Computed values

compound  symmetry  method  result  experiment
UAsP  P4/nmm  r2SCAN meta-GGA  ħω_p 1.43 eV; r.m.s. Fermi speed 2.07 ×10⁵ m/s; ρ0λ product 66.2 ×10⁻¹⁶ Ω m²; minimum plasma frequency 0.50 eV; largest principal value of ωp 1.71 eV; electrical resistivity times electron mean free path (ρ·λ) for transport along the best axis 47.1 ×10⁻¹⁶ Ω m²  -
Ba3Bi2  I-42d  r2SCAN+rVV10  heat of formation -1.2 eV per atom  -
Cs4Ta2S11  Pca2_1, no. 29  r2SCAN+rVV10  cesium 5p occupation number per atom 6.0; Cs 5p-band center vs. VBM (occupied states) -7.87 eV; tantalum 5d occupation number per atom 3.7; sulfur 3p occupation number per atom 4.5; S 3p-band center vs. VBM (occupied states) -2.62 eV  -
Sr4Sn2Se9  Pbam, no. 55  r2SCAN+rVV10  convex hull distance ΔE_hull 4 meV per atom; cohesive energy (E_coh) 4.07 eV per atom; theoretical density 5.18 g/cm^3; ΔEf with SOC -1.463 eV per atom  density = 5.2 g/cm³ (orthorhombic, 200 K, X-ray density)